Computed values

Calculations on Ta2Si (space group I4/mcm, tetragonal) with r2SCAN, from the Fermi surface yield a mean plasma frequency of 3.52 eV.
Calculations on Mg2HgCdSe4 (space group I-42m, tetragonal) with r2SCAN+rVV10 yield a calculated Kane energy of the transition across the least direct gap of 6.38 eV.
Calculations on the (01-18) facet of Fe8Al3 (space group R-3m, rhombohedral) with r2SCAN yield a surface energy of 2.27 J/m2.
With a learned potential, harmonic, on a structure that the potential relaxed and DFT didn't, we obtain for Sr2O(CN2) (space group R-3m, rhombohedral) a lowest optical phonon at Γ (negative if imaginary) by a learned potential of 77 cm⁻¹, a highest phonon at Γ without the LO shift by a learned potential of 2123 cm⁻¹, a lowest phonon among the waves that double the cell (negative if imaginary) by a learned potential of 17 cm⁻¹, a most imaginary phonon (negative, or 0 if there is none) by a learned potential of 0 cm⁻¹, a top of the phonon spectrum by a learned potential of 2223 cm⁻¹ and a mean phonon frequency by a learned potential of 423 cm⁻¹.
Calculations on the (010) surface of Li3PS4 (space group Pmn21) with r2SCAN+rVV10 yield a surface energy of 0.36 J/m2.
Calculations on the (102) facet of B2AsP (space group I-42d, tetragonal) with r2SCAN yield a surface energy of 1.83 J/m2.
Calculations on CaMgF4 (space group C2/c, monoclinic) with r2SCAN yield a shear modulus of 43 GPa and a Young's modulus of 111 GPa.
With an independent-particle absorption spectrum (r2SCAN+rVV10, shifted to G0W0's gap), we obtain for SbAs3Te6 (space group P2_1/m, monoclinic) (remark: by direct transitions alone, 0.15 eV above the indirect gap) a photon energy at which absorption reaches 1 per μm of 0.80 eV.